Calculated properties

At the rev-vdW-DF2//r2SCAN+rVV10 level, the reaction O-H* + InCp → O-In* + CpH (first ligand exchange) on hydroxylated monoclinic HfO2 (-111) with terminal and bridging OH densities of 2.3 and 2.3 nm⁻² respectively (calculated in a cell of 1.31 square nanometers) (remark: not checked against measurements; other bonds change too) shows an E_rxn (non-interacting reactants to non-interacting products) of -0.01 eV, an energy change on going from infinitely separated reactants to surface-bound products, before any desorb of -0.50 eV and a desorption energy E_des of the gaseous product of 0.49 eV.